compound, space group, method, remark, result
SnSeHBr, "R3m, No. 160", rev-vdW-DF2, -, theoretical band gap 0.0 eV
Ta7Cr intermetallic, "I4/mmm, No. 139", r2SCAN, -, DOS within ~0.2 eV of EF 1.195 states/eV per atom; polycrystalline shear modulus in the Voigt-Reuss-Hill approximation 56.70 GPa; Young's modulus E in the Hill approximation 155.7 GPa; single-crystal elastic constant C11 280.1 GPa; single-crystal elastic constant C12 172.2 GPa; single-crystal elastic constant C13 162.2 GPa
WNi2Si2, I4/mmm, LDA, doubtful: it includes the strain energy of another functional's geometry, ΔHf -0.3 eV per atom
ZrSi2, P6222, LDA, -, DOS within ~0.2 eV of EF 0.428 states/eV per atom